| compound | symmetry | functional | formation energy [eV/atom] |
|---|---|---|---|
| TaWMoRh | P4mm | GGA-PBEsol | -0.09 |